| Compound | Space group | System | observed | Theory | Remark | Result |
|---|---|---|---|---|---|---|
| monoclinic Cu2CdIn2Se5 | No. 8 | V_Cu^0 defect | - | DFT (r2SCAN) | - | change in total cell magnetization due to one vacancy 0.00 Bohr magnetons |
| rhombohedral ZrTaC2 | No. 166 | - | - | r2SCAN+rVV10 | - | crystal density 10.31 g/cm³; energy relative to the most stable decomposition products -18 meV/atom; atomisation energy per atom 8.36 eV per atom; electronic density of states at the Fermi level N(EF) 0.27 per eV per atom |
| monoclinic Cs2Ti5O11 | No. 12 | V_O^0 defect | - | r2SCAN+U | - | change in total cell magnetization due to one vacancy 2 Bohr magnetons |
| tetragonal Pd15PtSn4 | No. 123 | - | - | DFT (r2SCAN) | - | crystal density 11.91 g/cm³; energy relative to the most stable decomposition products 14 meV/atom; atomisation energy per atom 4.41 eV per atom; electronic density of states at the Fermi level N(EF) 0.36 per eV per atom |
| Nd2Ti2O7 pyrochlore | - | - | - | DFT (r2SCAN) | 4f moments left out | magnetic moment 0.00 Bohr magnetons per atom |
| orthorhombic Cd5OS4 | No. 36 | - | - | HSE06+D3 | - | magnetic moment 0.00 Bohr magnetons per atom |
| W2O3I4 | C2/m | - | - | r2SCAN+D4 | - | exfoliation energy 12.6 meV/Å²; depth of the highest occupied state below the vacuum level in an isolated layer 4.83 eV; isolated-layer net areal moment density m/A 1.0 μB per nm²; calculated band gap shift of the free-standing single layer relative to the bulk 0.00 eV; vacuum level difference across the freestanding monolayer 0.00 eV |
| triclinic Ca7Sn16WO32 | No. 1 | - | - | DFT (r2SCAN) | - | bulk modulus B0 74 GPa |
| orthorhombic K2CuSb(100) slab | No. 63 | - | - | r2SCAN+rVV10 | - | ionization energy 1.92 eV |
| orthorhombic K2Zn3Se4 | No. 72 | - | - | DFT (r2SCAN) | - | electronic contribution to the dielectric constant from r2SCAN 4.78 |
| Zr6As2O | C2/m | - | - | DFT-PBEsol | - | heat of formation -1.29 eV per atom |
| orthorhombic CaPdAl(100) slab | No. 57 | - | - | RPA, on RPBE's structures | - | CO adsorption energy E_ads calculated within the random-phase approximation (RPA) -0.80 eV |
| ZnZrN2 | I41/amd | - | - | DFT (r2SCAN) | - | bulk modulus B0 179 GPa |
| hexagonal Ir2Sn3(0001) slab | No. 194 | - | - | DFT (r2SCAN) | - | surface energy σ 0.81 J m⁻² |
| monoclinic Ni7Rh3 | No. 12 | - | - | DFT (r2SCAN) | 75% if the elements aren't told apart | surface area fraction of the dominant form on the equilibrium crystal shape 39 % |
| monoclinic Zr5TiN6 | No. 12 | - | - | DFT-PBEsol | - | volume 11.4 A^3/atom |
| Ni3Sn-type La3Al | - | - | density 5.971 g/cm³ (hexagonal, X-ray density) | DFT (r2SCAN) | - | crystal density 5.95 g/cm³; energy relative to the most stable decomposition products -26 meV/atom; atomisation energy per atom 4.11 eV per atom; electronic density of states at the Fermi level N(EF) 1.15 per eV per atom |
| cubic Sc12Co6In(110) slab | No. 204 | - | - | DFT (r2SCAN) | - | r2SCAN molecular adsorption energy of CH4 -0.23 eV |
| cubic Ta3Cr3N | No. 227 | compare: mixture | - | DFT (LDA) | - | V0 (LDA) 12.71 A^3/atom; E_f (LDA) -0.560 eV per atom; largest atomic magnetic moment in the local density approximation 0.00 Bohr magnetons |
| TbPdGe | Pnma | (210) surface | - | DFT (r2SCAN) | - | surface energy σ 1.34 J m⁻² |
| tetragonal Mg2Cd2Te3Se | No. 115 | - | - | DD-r2SCANH with spin-orbit coupling | - | calculated bandgap 2.29 eV |
| triclinic NbZn15Sn16As24N8 | No. 1 | - | - | DFT (r2SCAN) | - | magnetic moment 0.00 Bohr magnetons per atom |
| hexagonal Ho3Er3MnBi2 | No. 189 | - | - | DFT (r2SCAN) | - | modulus of elasticity in shear 34 GPa; Young's modulus of elasticity 86 GPa |
| monoclinic Li18Ta17ReO36 | No. 8 | - | - | DFT (r2SCAN) | - | modulus of elasticity in shear 112 GPa; Young's modulus of elasticity 276 GPa |
| trigonal Li2CaO2 | No. 164 | - | - | r2SCAN+U ΔSCF | - | Eu²⁺ Stokes shift 0.37 eV |
| triclinic CuSn12Si16P3 | No. 1 | - | - | DFT (r2SCAN) | - | magnetic moment 0.00 Bohr magnetons per atom |
| tetragonal Pt2AgH2 | No. 139 | - | - | DFT (r2SCAN) | - | crystal density 15.14 g/cm³; energy relative to the most stable decomposition products 139 meV/atom; atomisation energy per atom 3.67 eV per atom; electronic density of states at the Fermi level N(EF) 0.20 per eV per atom |
| triclinic RbAg7B24O40 | No. 1 | - | - | r2SCANh | - | magnetic moment 0.00 Bohr magnetons per atom |
| tetragonal LiSr4Si4N8F | No. 104 | - | - | DFT (r2SCAN) | - | bulk modulus B0 132 GPa |
| hexagonal SrGaSn(10-14) slab | No. 194 | - | - | DFT-PBEsol | - | surface energy σ 0.62 J m⁻² |
| rhombohedral Mg3V2O8 | No. 166 | - | - | DFT (r2SCAN) | - | heat of formation -2.82 eV per atom |
| orthorhombic KGaSb4 | No. 62 | - | - | hybrid DFT (HSE06) | - | calculated smallest direct gap 0.80 eV; calculated energy gap including spin-orbit interaction 0.70 eV |